1. HfTiN (Cmmm), B substituting for N (next to 4 Hf and 2 Ti), 1 in 8: GGA-PBE density of states within about 0.4 eV of the Fermi level 0.514 states/eV per atom
2. In2Ga3AlN6 (P3m1): r²SCAN lattice constant a 3.283 Å, lattice constant c 16.15 Å
3. OsS2 (Pnnm), (100) surface, slab thickness = 18.0 Å: GGA-PBE work function 4.84 eV
4. ZrHfCs4I8Br4 (C2/m): GGA-PBEsol density 4.882 g/cm³, mean distance to the nearest neighbour 3.014 Å, lattice constant a 13.70 Å, lattice constant b 8.121 Å, lattice constant c 13.69 Å, β of the conventional cell 107.4 °
5. Al6GaInAs8 (P1): GGA-PBEsol (remark: doubtful) electron effective mass 0.10 m_e
6. CuCs2F6 (Fm-3m), substitutional Rb on the Cs site (Rb_Cs), 25% Rb doping: TPSS (remark: doubtful: the average over energy may be far from the value at the Fermi level itself, and can even change the other way) density of states within about 0.4 eV of the Fermi level 0.316 states/eV per atom, spin polarisation near the Fermi level 95.20 %
7. ordered Zr0.5Ti0.5Si (Pmn2_1), neutral missing Si atom (V_Si) (next to 2 Si, 3 Ti and 4 Zr), 32 atoms per supercell: GGA-PBE density of states within about 0.4 eV of the Fermi level 0.504 states/eV per atom
8. GeSb (Fm-3m), (001) surface, slab thickness = 11.4 Å: GGA-PBEsol mean distance to the nearest neighbour 2.739 Å, distance between the film's outermost nuclei 9.480 Å, shortest distance between two atoms 2.738 Å
9. SiSn (R3m): PW91 density of states within about 0.4 eV of the Fermi level 0.120 states/eV per atom
10. Ta2CSe (Imm2): GGA-PBEsol lattice constant a 3.088 Å, lattice constant b 3.223 Å, lattice constant c 11.39 Å, density 13.27 g/cm³, mean distance to the nearest neighbour 2.356 Å, shortest distance between two atoms 2.261 Å
11. wurtzite AlAs (P6_3mc), (10-10) surface, slab thickness = 17.4 Å: GGA-PBEsol surface energy 0.71 J/m2
12. GaAlI6O18 (P3): r²SCAN volume 14.5 Å³/atom
13. tetragonal WSi2 (I4/mmm), (001) surface, 11.8 Å film: GGA-PBEsol work function 4.53 eV [measured: WSi2 (I4/mmm): work function = 4.62 eV]
14. ZnSiO3 (C2/m): GGA-PBEsol mean distance from Zn to its 4 nearest neighbours 1.956 Å
15. CdHgZnTe3 (Imm2), (010) surface, 9.2 Å film: GGA-PBE electron affinity 4.05 eV
16. BaTiO3 (Amm2), Ni substituting for Ti, 25% Ni: HSE (remark: doubtful) computed widest gap near the Fermi level 1.729 eV [measured: BaTiO3 (P4mm): band gap = 3.3 eV (n-type)]